DFT results

| Crystal | System | Functional | Remark | Result |
|---|---|---|---|---|
| the gas-phase ligand exchange Ni(CH2CHCH2)Cp + AlH3 → NiH(CH2CHCH2) + AlH2Cp | - | ωB97M-V//ωB97X-D3(BJ) | not checked against measurements | 298 K reaction enthalpy 110.5 kJ/mol; free enthalpy of reaction ΔrG at 100 °C and 1 bar 95.0 kJ/mol; free enthalpy of reaction ΔrG at 200 °C and 1 bar 90.7 kJ/mol; free enthalpy of reaction ΔrG at 300 °C and 1 bar 86.4 kJ/mol; free enthalpy of reaction ΔrG at 400 °C and 1 bar 82.1 kJ/mol |
| the gas-phase reaction CH3CH(CH3)NH2 → CH3CHCH3 + NH2 | - | RPBE//PBE0-D3(BJ) | not checked against measurements | ΔH_298K of reaction 308.4 kJ/mol |
| gas-phase reaction WOF4 + H2 → W(O)HF3 + HF | - | PBE0-D3(BJ) | not checked against measurements | ΔH_298K for the reaction 114.5 kJ/mol; reaction entropy at 298 K and 1 bar 38 J/(mol K) |
| the gas-phase reaction Si(NMe2)3(OiPr) → SiH(NMe2)3 + Me2CO | - | CCSD(T)//PBE0-D3(BJ) | not checked against measurements | ΔH_298K for the reaction 174.7 kJ/mol |
| gas-phase reaction Ti(iPr)4 → TiH(iPr)3 + propene | - | ωB97M(2)//PBE0-D3(BJ) | not checked against measurements | ΔH_298K for the reaction 118.7 kJ/mol |
| the gas-phase reaction ZrEt(OMe)3 → ZrH(OMe)3 + C2H4 | - | ωB97M(2)//PBE0-D3(BJ) | not checked against measurements | ΔH_298K for the reaction 116.0 kJ/mol |
| gas-phase reaction Ga(dmap) + H2O → Ga(OH) + Hdmap | dmap: 1-dimethylamino-2-propoxo | ωB97M(2)//PBE0-D3(BJ) | not checked against measurements | ΔH_298K for the reaction 32.0 kJ/mol |
| gas-phase reaction Al(CH3CH(CH2)CH3)2(iPr-amd) → AlH(CH3CH(CH2)CH3)(iPr-amd) + CH3C(CH2)CH3 | iPr-amd: N,N'-diisopropylacetamidinate | optB88-vdW//PBE0-D3(BJ) | the same calculation in ωB97M-V missed its lab check | ΔH_298K of reaction 97.2 kJ/mol |